Crystal & Symmetry & Case & Functional & Result \\
\hline
In4PAsSb2 & I-42m & neutral As-on-Sb antisite defect (AsSb), 32-atom cell, from the pure elements & r2SCAN meta-GGA & formation enthalpy -0.37 eV \\
BaSrZn2Sn2 & P-3m1 & - & optPBE-vdW & density of states within about 0.2 eV of the Fermi energy 0.250 states/eV per atom \\